Simulation summary

[r²SCAN with HSE06 band edges] InAl3As4 (#215), Pd_In center, alloy with ordered site occupancies (remark: less sure for a partly filled d or f shell; a charge may not be stable; an unsure finite-size correction): transition level above valence band (-2/-3) = 2.12 eV, transition level below conduction band (-2/-3) = 0.03 eV
[r²SCAN+rVV10 with HSE06 band edges] rhombohedral Bi2Se3, H_i center, at the chemical-potential limit giving the lowest formation energy, Δμ(H) = -0.71 eV (elemental reference) (remark: a lower state may be missing; not checked against measurements): formation energy with Fermi level at valence band top (charge +1) = 0.71 eV, formation energy with Fermi level at valence band top (charge -1) = 2.56 eV, formation energy with Fermi level in mid gap = 1.12 eV
[PBEsol on rescaled r²SCAN geometries] Mo (#229), F_Mo–N_i pair (with F off-center), 108-site cell, pair separation 2.51 Å, no common host neighbours, F with 5 and N with 5 Mo neighbours (remark: not checked against measurements; may include binding to the vacancy beside F; the interaction reaches far, so further shells and periodic images may matter): binding energy (positive if they attract) = 1.899 eV
[r2SCAN meta-GGA] rhombohedral BaTiO3 (#160), Na_i center: distance from the Na atom to its nearest neighbour, O (charge +1) = 2.06 Å
[ωB97X-D3(BJ)] entrance-channel complex of the gas-phase TiH2F2 + BH3 → TiH3F + BH2F exchange reaction, singlet state: Ti-F distance (bond that the reaction breaks) = 1.75 Å, Ti-F Mayer bond order (bond that the reaction breaks) = 0.99, B-H distance (bond that the reaction breaks) = 1.25 Å, B-H Mayer bond order (bond that the reaction breaks) = 0.73, Ti-H distance (bond that the reaction forms) = 1.99 Å, Ti-H Mayer bond order (bond that the reaction forms) = 0.24
[HSE06 hybrid DFT] 4H-SiC, (Mg_Si + F_i) complex, lowest-energy structure taken separately for each charge (remark: not checked against measurements): lowest principal value of the elastic dipole (positive if it expands the crystal) (charge 0) = 16.9 eV, middle principal value of the elastic dipole (positive if it expands the crystal) (charge 0) = 20.9 eV, highest principal value of the elastic dipole (positive if it expands the crystal) (charge 0) = 28.7 eV
[PBEsol on HSE06 geometries] α-quartz GeO2, (F_O + V_O) complex, charge 0, spin 1/2, about C1 symmetry, nucleus: O with 2 Ge at 1.74 to 1.78 Å, 4.13 Å from the atom with the most spin (remark: this charge is never the stable one): isotropic ¹⁷O hyperfine coupling a = -55.4 MHz, axial ¹⁷O hyperfine coupling b (A∥ = a + 2b) = -11.5 MHz, quadrupole coupling eQVzz/h of ¹⁷O = -6.90 MHz, net spin on the atom (in its Voronoi cell) = 0.073 electrons
[r²SCAN+rVV10//rev-vdW-DF2] atomic I adsorbed on Al-terminated θ-CuAl2(001) precovered with 6.2 C2H5 per nm², supercell area of 1.46 nm² (remark: the same calculation in rev-vdW-DF2 missed its lab check on clean surfaces; the surface itself rearranges; the layer has a lower arrangement that the search missed): adsorption energy (negative if bound) = -2.05 eV, change in adsorption energy from the clean surface (positive if weaker) = 0.93 eV
[transition-state theory on RPBE with PBEsol's prefactor] Hf/Hf(0001), single adatom at an A-type step (remark: the same calculation in r2SCAN+rVV10 missed its lab check on barriers; the slab's magnetism may be an artefact): rate per path of descending the step by a hop (25 °C) = 3.5e-16 s⁻¹, rate per path of descending the step by a hop (100 °C) = 1.2e-10 s⁻¹, rate per path of descending the step by a hop (250 °C) = 0.00025 s⁻¹, rate per path of descending the step by a hop (400 °C) = 0.80 s⁻¹
[DD-r²SCAN] wurtzite GaN, (Be_Ga + Ca_Ga) complex, N↑ − N↓ equivalent to 0 μB at q = 0 and 1 μB at q = -1: transition level above valence band (0/-1) = 0.80 eV, transition level below conduction band (0/-1) = 2.89 eV
[rev-vdW-DF2 on r²SCAN+rVV10 geometries] amorphous SiO2 with one OH group to six Si (modelled as Si36O75H6), reaction Si-OH + HBr → Si-Br + H2O of one molecule with one Si-OH bond, at one 1.61 Å bond picked for a low transition state, with the attacked Si bonded to 4 O, and the leaving O to 1 H and 1 Si at an angle of 125° to the bond (remark: barely checked against measurements; the glass is a bond-switching model; probably about 0.2 eV too low, to judge by coupled cluster on molecules; the highest of 2 saddles): transition-state energy (relative to the free gas and the empty glass) = 0.62 eV, activation barrier (from the molecule's lowest state beside the bond) = 0.71 eV
[r²SCAN on HSE06 geometries] polar orthorhombic HfO2 (#29), (F_O + Y_Hf) complex, charge -1, spin 1/2, on the O site with 3 Hf at a mean 2.10 Å, about C1 symmetry, nucleus: Y with 7 O at 2.14 to 2.91 Å and 1 F at 2.36 Å, part of the defect, 3.88 Å from the atom with the most spin (remark: this charge is never the stable one; the electron may be partly the host's own): net spin on the atom (in its Voronoi cell) = 0.002 electrons